Calculated properties

When the CH$_3$OH* → CH$_3$O* + H* step on a η2-CuAl(001) slab with Al/Cu termination, Miller indices referred to axes b < c < a is calculated with rev-vdW-DF2 (remark: not checked against measurements), the reaction energy (each species adsorbed separately) is -0.80 eV. When the bond-breaking step that turns adsorbed SiI$_3$ into adsorbed SiI$_2$ plus iodine adatom on Co/Si-terminated CoSi$_2$(110) is calculated with RPBE//rev-vdW-DF2 (remark: not checked against measurements; an adsorbate has partly split), the reaction energy (each species adsorbed separately) is -0.22 eV. We ran HSE on a V_N–2F complex near the SiO$_2$/GaN(1$\bar{1}$00) interface (0.5 Å deep in GaN, measured from interface 1) (remark: one site in one model) and found that its net spin moment (charge state +1) is 0.00 μB. We ran r2SCAN+rVV10 on rev-vdW-DF2 geometries on an ordered monolayer of the alcohol C18H38O (R-OH → RO* + H*, R = octadecyl, H* on a surface anion) on bare GaN(10-10) (3.04 molecules per nm², 1 per cell) (remark: not checked against measurements) and found that its reaction energy per molecule (from the uncoated surface and the gas, negative if favourable) is -4.05 eV. We ran rev-vdW-DF2 on the band of the Si-O stretch of OH bonded to Si (the higher in wavenumber of 2 such; one mode per cell) at the reacting site before the step O-H* + HfCl4 → O-HfCl3* + HCl on 4H-SiC(0001), with one OH on each top Si atom (1.0 nm² cell) (remark: not checked against measurements; an idealized termination) and found that its infrared intensity (per cell, field normal to the surface) is 320 km/mol. We ran GGA-PBEsol on the band of the O-H stretch of weakly hydrogen-bonded OH bonded to two Zn (one mode per cell) at the reacting site after the step O-H* + MoO2Cl2 → O-MoO2Cl* + HCl on amorphous InGaZnO4 with 6.9 OH per nm² (1.2 nm² cell) (remark: such values missed their lab check in r2SCAN+rVV10; one small patch, and a learned potential made the glass; the product may have lower forms) and found that its harmonic wavenumber is 3557 cm-1. We ran r2SCAN ΔSCF on an O atom (neighbours Zn at 1.91 Å (which has 3 O), Zn at 1.97 Å (4 O), Zn at 2.02 Å (4 O), Zn at 2.03 Å (4 O); 2.91 Å from the defect) at an O vacancy holding one H (charge +1; as H on metal; the missing O was bonded to 1 In and 3 Zn; nearest metals Zn at 1.8 Å, Zn at 2.0 Å, In at 2.4 Å, Zn at 2.5 Å and Zn at 3.0 Å) in a-In-Zn-O (cation ratio In:Zn = 1:3) (remark: not checked against measurements; a learned potential made the glass; without the cell's charged background, about 0.2 eV higher per unit of positive charge) and found that its core-level O 1s binding-energy shift (relative to its element's mean in the defect-free film) is 0.31 eV. We ran LAK on r2SCAN geometries on an O atom (bonded to 2 Ga and 1 Zn; 3.31 Å from the defect) at interstitial H (charge -1; as H on metal; nearest metals Zn at 1.6 Å, Zn at 1.7 Å, Zn at 2.8 Å, Zn at 2.8 Å and Ga at 2.9 Å) in amorphous In-Ga-Zn-O (In:Ga:Zn = 1:3:6) (remark: such values missed their lab check; a learned potential made the glass; usually not the lowest form at this charge; includes a lasting rearrangement of the glass; the sign means little, as η is near 1) and found that its quadrupole coupling C_Q of ¹⁷O is 4.01 MHz.